DFT results

normal Si-O bond close to the Si(001)/HfSiO4 interface, 0.1 Å into the Si from interface 1, the upper (001) face of Si against HfSiO4, total charge 0, reaction: Si-O + HF → Si-F + H-O by r2SCAN+rVV10 (remark: one path at one site in one model; not checked against measurements) => initial-state energy, EIS, with the lone neutral site and HF in the gas phase as the energy zero -0.56 eV, relative energy of the transition state (zero: separated neutral site and HF gas molecule) 1.05 eV
near-interface oxygen vacancy in a-Al2O3/a-SiO2, 0.9 Å into the amorphous SiO2 from interface 1, total charge 0, reaction: Si-Si + HF → Si-F + H-Si by HISS (remark: one path at one site in one model; not checked against measurements) => initial-state energy, EIS, with the lone neutral site and HF in the gas phase as the energy zero -0.20 eV, relative energy of the transition state (zero: separated neutral site and HF gas molecule) 1.84 eV, EFS relative to neutral site + HF(g) -0.20 eV